DFT results

| Compound | Case | Theory | Remark | O 1s binding energy shift relative to O bonded to S in gas-phase methanesulfonic acid [eV] |
|---|---|---|---|---|
| a-HfO2 (6.7 OH/nm²) | O atom (in CH3O3S; bonded to S, and to Hf of the surface; one of 2 alike) of reacted MeSO3H (split into CH3O3S (on Hf) and H (on O)), adsorbed at an areal density of 0.84/nm² | PBEsol ΔSCF on r2SCAN+rVV10 geometries | not checked against measurements; one small patch, and a learned potential made the glass; other products may be lower | -2.30 |